{"formula": "a free-standing (111) film of 5 cation layers cut from polar orthorhombic (Pca21) ZrO2", "case": "polar axis c, with 4 × (O added as a peroxide) on each face per 46 Å² cell", "xc": "r2SCAN+rVV10", "remark": "not checked against measurements", "cation interlayer relaxation Δd_1,2 vs. bulk (counted from the P+ surface) [%]": 2.5, "cation interlayer relaxation Δd_2,3 vs. bulk (counted from the P+ surface) [%]": 0.5, "cation interlayer relaxation Δd_3,4 vs. bulk (counted from the P+ surface) [%]": 1.3, "cation interlayer relaxation Δd_4,5 vs. bulk (counted from the P+ surface) [%]": 5.0}